Calculated properties

| Compound | Space group | Theory | Result |
|---|---|---|---|
| Ba2 Se5 Si1 | Cm | r²SCAN+rVV10 shifted to the HSE06 gap | index of refraction at 24° to the a-axis for a wavelength of 589 nm 2.51; nb(589 nm) 2.60; principal index of refraction at λ = 589 nm with vibration direction 65° from c 2.68 |
| iron oxyfluoride | P4_12_12 | r²SCAN+U | electron DOS effective mass 8.9 m0; effective DOS Nc (T = 300 K) 6.7e+20 per cm³; splitting between the lowest CB and the next like-spin CB 0.02 eV; valence-band hole effective mass 2.9 m0; valence-band density-of-states effective mass 7.9 m0; hole effective density of states (Nv) at room temperature 5.6e+20 per cm³ |
| Ga4 Hf1 Nb2 | I4/mmm | r²SCAN | g(EF) 0.23 per eV per atom |
| MoIn4 | Im-3m | r²SCAN | L* (CIELAB colour) 76; CIELAB a* -2; CIE 1976 b* coordinate 4; chroma in the CIE L*a*b* colour space 4 |